First-principles data

Task: estimate the LAK ΔSCF on r2SCAN geometries result for an O atom (bonded to 1 Al at 1.84 Å, 2 Zr at 2.12 to 2.29 Å and 1 W at 2.31 Å; bonded to the added Al; 1.4 Å outside the electrode's outer plane that the polarization points towards) at Al on W's site (0.6 Å outside the electrode's outer plane that the polarization points towards) in a stack of orthorhombic Hf0.5Zr0.5O2 film between (001)-oriented tungsten electrodes, with 6.0 extra oxygen atoms per square nanometer (remark: atoms' shifts narrowly missed their lab check; one small model of the interface; the stack has a lower, rebuilt form).
Answer: O 1s CLS vs. the same atom with the defect absent -0.27 eV

Task: estimate the r2SCAN result for Au incorporated on the Zn sublattice (Au(Zn)) in B4 ZnO (total spin moment of 0 μB in the +1 charge state and 1 μB in the 0 charge state).
Answer: mass-weighted structural difference ΔQ = (Σ mi ΔR_i²)^½ between charge states +1 and 0 6.82 amu^½ Å and max. atomic displacement, +1/0 0.90 angstrom

Q: What does transition-state theory on rev-vdW-DF2 on r2SCAN+rVV10 geometries give for one CO2 molecule in glassy GeSe2 (remark: not checked against measurements; a learned potential made the glass; uncertain by an order of magnitude or more; a real film may be far more permeable; in some cells counted from a lower form of the glass, or the top is approximate, as no saddle converged)?
A: The log10 of the permeability coefficient in mol/(m·s·Pa) at infinite dilution and 200 °C, median over 5 simulation cells is -20.3 and the log10 of the permeability coefficient in mol/(m·s·Pa) at infinite dilution and 400 °C, median over 5 simulation cells is -18.7.

Q: What does HSE06 on r2SCAN geometries give for a Ga atom (bonded to 4 O; 3.21 Å from the defect) at interstitial H (charge -1; as a hydroxyl; nearest metals Zn at 2.4 Å, Ga at 2.5 Å, In at 2.6 Å, Zn at 2.7 Å and Zn at 2.7 Å) in a-In–Ga–Zn–O with cation ratio In:Ga:Zn = 1:4:1 (remark: such values missed their lab check; a learned potential made the glass; it may ionize in a larger cell; metals trap two of the electrons, and in HSE06 such forms are almost never as stable as charge +1; the sign means little, as η is near 1)?
A: The C_Q (e²qQ/h) of ⁷¹Ga is 13.7 MHz.

Task: estimate the r2SCAN+rVV10 result for the reaction Si-O + HBr → Si-Br + H-O of one molecule with one Si-O bond in OH-containing amorphous SiO2 (OH/Si molar ratio 1/6, cell composition Si36O75H6) (one typical bond, r = 1.59 Å, θ(Si–O–Si) = 172°, nearest neighbors of attacked Si: 4 O, of leaving O: 2 Si) (remark: this method missed its lab check on reaction energies; the glass is a bond-switching model; the attacked bond doesn't fully break).
Answer: ΔGr (T = 25 °C, pi = 1 bar for every gas) 1.89 eV, ΔGr (T = 400 °C, pi = 1 bar for every gas) 2.49 eV and ΔGr (T = 900 °C, pi = 1 bar for every gas) 3.26 eV

Task: estimate the ωB97M-V//ωB97X-D3(BJ) result for gaseous NbF5(NMe3) (name: pentafluoro(trimethylamine)niobium).
Answer: N 2p contribution to the orbital from which the electron is removed in vertical ionisation 54 %, H 1s contribution to the orbital from which the electron is removed in vertical ionisation 20 %, C 2p contribution to the orbital from which the electron is removed in vertical ionisation 11 %, F 2p contribution to the orbital from which the electron is removed in vertical ionisation 5 %, Nb 4d contribution to the orbital from which the electron is removed in vertical ionisation 4 % and root-mean-square radius of the orbital emptied on vertical ionisation 1.8 angstrom

Task: estimate the r2SCAN+rVV10 result for a C atom (in C2H5S; bonded to 3 H and C) of reacted EtSH (split into C2H5S (on C) and H (on C)) on clean diamond(100) in the symmetric-dimer (2×1) structure (surface concentration Γ = 0.99 nm⁻²) (remark: other products may be lower).
Answer: r(C-H) 1.09 angstrom, length of the C–C bond 1.52 angstrom and z − z(top heavy atom of the adsorbate-free surface) 3.6 angstrom

Task: estimate the RPBE//r2SCAN+rVV10 result for the reaction O-Ti(NMe2)3* → O-TiH(NMe2)2* + MeN=CH2 (β-hydride elimination; following O-H* + Ti(NMe2)4 → O-Ti(NMe2)3* + HNMe2; the grafted Ti is bonded to one O of the surface) on hydroxylated anatase TiO2(001) surface with a terminal OH density of 4.7 nm⁻² (slab model with a 1.28 nm² lateral cell) (remark: not checked against measurements; the starting surface has a lower form).
Answer: energy change of reaction, final state = separated products 1.89 eV, overall reaction energy to separated products, best site found 1.63 eV, ΔE(ads. products), pre-desorption reaction energy 1.89 eV and product desorption energy 0.00 eV

Task: estimate the PBEsol result for a lone Bi adatom at a step of Ta(110) whose edge runs along a close-packed row.
Answer: energy change on moving from the terrace to the foot of the step -0.714 eV

Task: estimate the PBEsol ΔSCF on HSE06 geometries result for a Si atom (bonded to 3 C at 1.85 to 1.92 Å; 1.9 Å from the defect's centre; 5.6 Å into the 4H-SiC from the interface) at a C vacancy (charge 0; 5.6 Å into the 4H-SiC from the interface) in a stack of SiO2 on 4H-SiC(1-100) (remark: atoms' shifts narrowly missed their lab check; one small model of the interface; the frozen core made Si's shifts 12% too large in test molecules).
Answer: Si 2p CLS vs. the same atom with the defect absent -0.51 eV, Si 2p initial-state shift referenced to the same atom without the defect 0.05 eV and final-state component of the Si 2p CLS vs. the same atom in the defect-free cell -0.56 eV

Q: What does PBEsol on r2SCAN geometries give for Mg_i in amorphous Ti47N33O20 (largest interstitial voids as initial sites, relaxed, arithmetic mean over sites) (remark: the same calculation in r2SCAN missed its lab check; a learned potential made the glass; the glass settled further at some sites; other atoms move most in some hops; single hops understate the barrier to diffusion)?
A: The lowest barrier for a single hop is 1.23 eV and the E_sol at the saddle point of the easiest hop, referenced to bulk Mg is 0.95 eV.

Q: What does rev-vdW-DF2 give for an ordered monolayer of the alkyne C20H38 (R-C≡CH → RCC* + ½ H2, R = octadecyl) on bare (111)-oriented rhodium surface (packing density 5.36 molecules/nm², 1 per supercell) (remark: this kind of calculation missed its lab check; such changes were mostly too negative)?
A: The change in work function after coating (Δφ) is -1.58 eV.